First-principles data

crystal & symmetry & theory & result \\
\hline
CaHf$_{6}$Li$_{18}$Mg$_{2}$N$_{24}$Zr$_{6}$ & C2/m & DFT (r2SCAN) & ΔH$_{f}$ -1.40 eV per atom \\
N$_{7}$Ti$_{6}$ & Cm & revTPSS & magnetic moment 0.00 μ_B/atom \\
Bi$_{3}$Pt$_{4}$Sb$_{5}$ & R3 & DFT (r2SCAN) & theoretical density 11.62 g/cc; energy above the convex hull of competing phases 14 meV atom⁻¹; cohesive energy of the solid 3.95 eV per atom; N(E$_{F}$) 0.15 per eV per atom \\
Ga$_{4}$LuZr(118) surface & I$\bar{4}$m2 & DFT (r2SCAN) & surface energy σ 1.16 J m-2 \\